Calculated properties

Task: estimate the DD-RSH-CAM result for Pt on Mg's site in Mg3CdTe4 [P-43m] (an ordered alloy) (remark: a charge may not be stable).
Answer: highest stable charge q 2 e

Q: What does r²SCAN with HSE06 band edges give for substitutional K on the Ti site in tetragonal barium titanium oxide (remark: the perfect host is probably unstable at 0 K; a charge may not be stable; a further charge may be stable)?
A: The highest stable charge q is 1 e and the lowest value of q among the stable charge states is -3 e.

Q: What does HSE06 hybrid DFT give for Ga at the Ti position (GaTi) in cubic strontium titanate (remark: not checked against measurements)?
A: The highest stable charge q is 1 e and the lowest value of q among the stable charge states is -1 e.

Task: estimate the DD-RSH-CAM result for Ru at the Sb position (RuSb) in BiSbTe₃ [P2/m, monoclinic] (alloy with ordered site occupancies) (remark: this method missed its lab check).
Answer: highest stable charge q 0.00 e and lowest value of q among the stable charge states -1 e

Task: estimate the DD-RSH-CAM result for Cu at an interstitial site (Cuᵢ) in molybdite (molybdenum trioxide) (remark: a lower state may be missing; a charge may not be stable; a further charge may be stable; this method missed its lab check).
Answer: highest stable charge q 3 e and lowest value of q among the stable charge states -1 e

Task: estimate the r²SCAN with HSE06 band edges result for Pd at the Ge position (PdGe) in zincblende Ge₀.₅Si₀.₅.
Answer: highest stable charge q 1 e

Q: What does DD-RSH-CAM give for Ru on Si's site in Si2CN4 [Aea2] (remark: a charge may not be stable; a further charge may be stable; the carriers may be the host's own)?
A: The highest stable charge q is 2 e and the lowest value of q among the stable charge states is -4 e.

Q: What does r²SCAN with HSE06 band edges give for Mn at the Al position (MnAl) in normal spinel magnesium aluminate (remark: a further charge may be stable; this method missed its lab check)?
A: The highest stable charge q is 1 e and the lowest value of q among the stable charge states is -1 e.